Calculations on Co2Pt2Ni intermetallic (Imm2, No. 44) (-2.25% biaxial strain in the (001) plane) with PBEsol yield a longest Ni bond length in the first coordination shell of 3.069 Å and an ε⊥ (normal to the (001) plane) of 2.665 %.
With r2SCAN, we obtain for Mn6Fe3Co2Ni intermetallic (Cm, No. 8) (+0.5% biaxial strain in the (001) plane) a longest Ni bond length in the first coordination shell of 2.474 Å and an ε⊥ (normal to the (001) plane) of -0.409 %.
Calculations on DyRuNi intermetallic (Imma, No. 74) (-3.6% biaxial strain in the (100) plane) with PBEsol yield a longest Ni bond length in the first coordination shell of 2.534 Å and an ε⊥ (normal to the (100) plane) of 4.079 %.
With PBEsol, we obtain for Mn4FeNi3 (Pmmm) (+1% uniaxial strain along [010]) a longest Ni bond length in the first coordination shell of 2.883 Å and an average lateral strain of -0.307 %.
Calculations on ordered Sr0.25Ca1.75Ni (P1, No. 1) with r2SCAN yield a longest Ni bond length in the first coordination shell of 2.328 Å.
Calculations on Fe7Ni intermetallic (Cmmm, No. 65) (+3.6% biaxial strain in the (001) plane) with PBEsol yield a longest Ni bond length in the first coordination shell of 2.500 Å and an ε⊥ (normal to the (001) plane) of -2.822 %.
Calculations on D0a Ni3Nb (-3% uniaxial strain along [100]) with r2SCAN yield a longest Ni bond length in the first coordination shell of 2.737 Å and an average lateral strain of 0.927 %.
Calculations on Zr3NiGe2Si2 (Pmm2) (at 5 GPa) with r2SCAN yield a longest Ni bond length in the first coordination shell of 2.498 Å and a volumetric change of -3.711 %.
Calculations on the palladium manganese nickel sulfide Pd6MnNiS8 (P2/m, No. 10) (+0.5% uniaxial strain along [100]) with r2SCAN yield a longest Ni bond length in the first coordination shell of 2.208 Å and an average lateral strain of -0.166 %.
Calculations on Fe3PtNi4 intermetallic (Pmmm, No. 47) (-1% uniaxial strain along [100]) with PBEsol yield a longest Ni bond length in the first coordination shell of 2.578 Å and an average lateral strain of 0.281 %.
With PBEsol, we obtain for the cobalt nickel boride CoNi7B4 (Amm2, No. 38) (-1% uniaxial strain along [001]) a longest Ni bond length in the first coordination shell of 2.693 Å and an average lateral strain of 0.307 %.
With r2SCAN, we obtain for IrNiCu2 intermetallic (C2/m, No. 12) (+1% biaxial strain in the (100) plane) a longest Ni bond length in the first coordination shell of 2.593 Å and an ε⊥ (normal to the (100) plane) of -0.742 %.
Calculations on Fe5PdNi6 intermetallic (Cmmm, No. 65) (-1.5% uniaxial strain along [100]) with PBEsol yield a longest Ni bond length in the first coordination shell of 2.606 Å and an average lateral strain of 0.599 %.
Calculations on Ni3PdTi2HfP4 (Pm, No. 6) (at 8 GPa) with r2SCAN yield a longest Ni bond length in the first coordination shell of 2.848 Å and a volumetric change of -4.207 %.
Calculations on the lanthanum nickel oxide La4NiO8 (Cmmm, No. 65) (-0.5% uniaxial strain along [001]) with r2SCAN yield a longest Ni bond length in the first coordination shell of 2.001 Å and an average lateral strain of 0.157 %.